DFT results

LaAuAsH (space group P3m1), (11-20) surface, 6.5 Å film by PBEsol => calculated E_gap 0.28 eV
trigonal Hf2TiSnS8 (space group P3m1), neutral tin-on-hafnium antisite (site 2 of 2), supercell size: 36 atoms by HISS => calculated largest spacing between adjacent energy levels near the Fermi level 1.536 eV, calculated HOMO-LUMO energy gap ΔEHL 1.536 eV
rhombohedral Ir2PdNi (space group R-3m), (11-20) face, film thickness 4.0 Å by MACE-MPA-0 (machine-learned potential) => surface energy per unit area 2.24 J m-2
tetragonal V2Sn (space group I4/mmm), (100) face, film thickness 6.5 Å by LDA => calculated E_gap 0.00 eV
tetragonal Cs2VCl4Br2 (space group I4/mmm), (101) face, film thickness 11.9 Å by HSE12s => conduction band minimum below the vacuum level 4.86 eV
tetragonal Y3Pd2Zn (space group P4/mmm), substitutional cobalt on the palladium site, 1 of 8 replaced by r2SCAN => N(E) within ~0.4 eV of EF 0.652 states/eV per atom
tetragonal Sc3Pd2 (space group P4/mmm), (101) face, film thickness 12.8 Å by PBEsol => N(E) within ~0.2 eV of EF 1.010 states/eV per atom
tetragonal HfTi4C5 (space group I4/mmm), (110) face, film thickness 6.6 Å by PET-MAD-S 1.6 (machine-learned potential) => surface energy per unit area 1.91 J m-2
tetragonal In2GaTe2Se (space group I4mm), neutral selenium-on-tellurium antisite (next to 1 Ga and 5 In), supercell size: 30 atoms by HSEsol => N(E) within ~0.4 eV of EF 0.383 states/eV per atom
monoclinic Ga4As3Bi (space group C2), substitutional tellurium on the arsenic site (site 1 of 2), 1 of 18 replaced by r2SCAN+SOC (remark: doubtful: it includes the strain energy of another functional's geometry) => substitutional energy 0.62 eV
orthorhombic SnGe6Se3S2Te2 (space group Imm2) by r2SCAN => calculated density 5.313 g/cm³, mean nearest-neighbour (NN) spacing 2.635 Å, lattice parameter a 3.939 Å, cell length b 5.794 Å, cell parameter along the c axis 30.42 Å, average nearest-neighbor distance around Se (CN = 6) 2.931 Å
tetragonal La4InTe3 (space group I4/mmm) by PBEsol => N(E) within ~0.4 eV of EF 0.516 states/eV per atom
monoclinic Cu4Zn2SiGeS8 (space group C2) by PBEsol => calculated E_gap 0.91 eV
rhombohedral FeNi6 (space group R-3), (10-11) face, film thickness 4.1 Å by PBEsol => N(E) within ~0.2 eV of EF 1.422 states/eV per atom, highest spin magnetic moment among all atomic sites 2.837 Bohr magnetons
Zr2Br5Cl (space group Amm2), Nb substituting for Zr, 1 in 8 by vdW-DF3-opt1 => substitutional energy 2.34 eV
trigonal Ba2Rh (space group P-3m1), (11-20) face, film thickness 8.8 Å by HSE06 (remark: doubtful) => N(E) within ~0.2 eV of EF 0.742 states/eV per atom
MgTiN2 (space group R-3m), (10-10) surface, 3.5 Å film by N12-SX => conduction band minimum below the vacuum level 2.52 eV
tetragonal LaPd2Ga2 (space group P4/nmm), (100) face, film thickness 4.4 Å by r2SCAN => E_vac − EF 4.00 eV
tetragonal FeIr2Rh (space group I4/mmm), (100) face, film thickness 5.7 Å by r2SCAN => E_vac − EF 5.02 eV
tetragonal Au6CuIn2 (space group P42/mnm), (001) face, film thickness 4.0 Å by HISS (remark: doubtful) => N(E) within ~0.2 eV of EF 0.388 states/eV per atom
monoclinic K2LiBO3 (space group C2), substitutional mercury on the boron site, 1 of 4 replaced by r2SCAN+D3(BJ)-ATM => net μ_spin per cell 1 Bohr magnetons, highest spin magnetic moment among all atomic sites 0.623 Bohr magnetons
Ni2AlP (space group P21/c), (010) surface, 10.9 Å film by HISS => N(E) within ~0.2 eV of EF 0.263 states/eV per atom
Sc3SiTe2 (space group C2/m), P substituting for Te (site 2 of 3), 1 in 12 by HSE06 => substitutional energy -0.24 eV
Ti3WIr2 (space group P4/mmm) by PBEsol => minimum optical phonon frequency ω_min at the Γ point (imaginary modes negative) 90.09 1/cm